Calculated properties

r2SCAN+rVV10 gives Y2AuAg3 [P4mm] a ΔEf of -0.49 eV atom⁻¹.
r2SCAN-L predicts that tetragonal Ti₅V₃ [P4/mmm] has a ΔEf of 0.12 eV atom⁻¹.